Task: estimate the RPBE result for diffusion of the pair of substitutional Cl and a vacancy on Ru sites along the Σ7 (321)[-111] symmetric tilt grain boundary in CsCl-type RuAl (remark: not checked against measurements).
Answer: segregation energy from the same defect in bulk RuAl (negative if bound) -2.12 eV